Computed values

Q: What does HSE06-D3(BJ)//r2SCAN+rVV10 give for the reaction O-H* + HfCp2Cl2 → O-Hf(C5H5)Cl2* + CpH (HfCp2Cl2 = dichlorobis(cyclopentadienyl)hafnium) at a full inhibitor layer of bis(dimethylamino)dimethylsilane (bound by SiMe2(NMe2)2 + H* → SiC4H12N* + C2H7N; 1.7 per nm²) on amorphous HfO$_{2}$ surface bearing 6.7 OH groups per nm² (lateral cell area: 1.19 nm²) (remark: not checked against measurements; includes a rearrangement of the surface; one patch of a glass that a learned potential made)?
A: The E(adsorbed products) − E(separated reactants) is -0.62 eV and the overall energy change of reaction from isolated reactants to isolated products is -0.05 eV.

Task: estimate the HSE06 (relaxed in HSE06) result for a-In-Ga-O (In:Ga = 3:1) containing an H_i defect (model 8 (180 atoms/cell), Fermi level at E$_{C}$, reservoir ½H$_{2}$) (remark: a learned potential made the glass; the activation energy is too high, to judge by measurements).
Answer: combined formation (lowest) and long-range migration energy, E$_{f}$ + E$_{b}$, in the +1 charge state -0.07 eV

Q: What does r2SCAN+rVV10 give for SiMe3F adsorbed on bare NiSi(010), in the setting Pnma, whose b is the shortest axis (molecular adsorption, coverage 0.89 nm⁻²) (remark: not checked against measurements; the thin slab distorts; the surface is metastable, as it has a lower form; at best metastable, as a reacted form is lower in r2SCAN+rVV10)?
A: The energy of adsorption, negative when adsorption is favorable is -0.55 eV.

Q: What does r2SCAN+rVV10//rev-vdW-DF2 give for atomic H adsorbed on Rh(111) precovered with 1.9 (EtCp) per nm² (1.57 nm² cell) (remark: the same calculation in rev-vdW-DF2 missed its lab check on clean surfaces; the slab's lower magnetic state isn't used; the clean surface's cell may differ in width)?
A: The weakening of adsorption relative to the clean surface (positive if weaker) is 0.04 eV.

Task: estimate the transition-state theory with Eckart tunneling on ωB97M-V//ωB97X-D3(BJ) result for the gas-phase reaction HF + Si(NH2)(OSiH3)3 → NH3 + SiF(OSiH3)3 (second reactant: a molecular model of an amino group on oxide; surface modeled: silicon oxynitride) (remark: not checked against measurements; overstated, as the saddle lies below the reactants).
Answer: log10(k$_{∞}$/k$_{coll}$) at 100 °C -7.0, log10(k$_{∞}$/k$_{coll}$) at 200 °C -6.7, log10(k$_{∞}$/k$_{coll}$) at 300 °C -6.5 and log10(k$_{∞}$/k$_{coll}$) at 400 °C -6.3

Q: What does RPBE//rev-vdW-DF2 give for the dissociation of adsorbed BH$_{2}$Br into adsorbed BH$_{2}$ and Br on Mo(321) (remark: not checked against measurements)?
A: The reaction energy at infinite separation of the adsorbed species is -1.69 eV.

Q: What does rev-vdW-DF2//r2SCAN+rVV10 give for the reaction Si-H* + HfCl4 → Si-Cl* + HfHCl3 on β-Si$_{3}$N$_{4}$(0001) with Si-H and NH surface densities of 6.0 and 6.0 nm⁻² (lateral cell area: 1.50 nm²) (remark: not checked against measurements)?
A: The E(adsorbed products) − E(separated reactants) is 0.42 eV, the overall energy change of reaction from isolated reactants to isolated products is 1.03 eV and the byproduct desorption energy, E$_{des}$ is 0.61 eV.

Task: estimate the PBEsol ΔSCF on r2SCAN geometries result for a nearest-neighbor $\mathrm{C_{O}}$–$\mathrm{N_{O}}$ pair in β-Ga$_{2}$O$_{3}$ (charge +1, on the O site with 3 Ga at 1.84 to 1.94 Å, atom: N with 1 C at 1.30 Å and 2 Ga at 1.93 to 2.08 Å, part of the defect) (remark: such values missed their lab check).
Answer: N 1s core-level shift with respect to N_O in the -1 charge state 2.66 eV